First-principles data

According to PBEsol+SOC, hcp Y in P63/mmc has an average DOS within approximately ±0.2 eV of the Fermi level of 1.991 states/eV per atom.
At the PBEsol level, tantalum chromium nitride (Ta₂CrN₃) in P6̄ shows a cell volume per atom of 10.4 A^3/atom.
At the PET-OMAD-S (machine-learned potential) level, niobium carbide (NbC) in P6₃/mmc (on the lattice of NbN) shows a modulus of rigidity (Hill average) of 169.7 GPa, a Young's modulus E in the Hill approximation of 438.4 GPa, an elastic constant C11 of 631.8 GPa, an elastic constant C12 of 254.8 GPa, an elastic constant C13 of 186.2 GPa and an elastic constant C33 of 644.9 GPa. Experiment gives unstrained NbC (B1, Fm-3m) a shear modulus of 188 GPa (300 K). Experiment gives unstrained NbC (Fm-3m) a Young's modulus of 580 GPa.
At the MACE-MPA-0+D3(BJ) (machine-learned potential) level, O₆Sb₂Sn in R3 shows a wavenumber of the lowest-lying optical phonon at the Brillouin zone centre (negative if imaginary) of 88.96 cm-1.